compound  symmetry  case  method  result
Cs$_5$BiMo$_4$O$_{16}$  C2/c, No. 15  nitrogen substituting for oxygen, at (0.19, 0.37, 0.26), Wyckoff 8f  HSE06 hybrid DFT  trap level E$_t$ − E$_v$ (0/1-) 1.74 eV; trap depth E$_c$ − E$_t$ (0/1-) 3.13 eV
Ca(SCN)$_2$  C2/c, No. 15  -  r²SCAN with HSE06 band edges  n-type Fermi-level limit below the conduction band edge 1.81 eV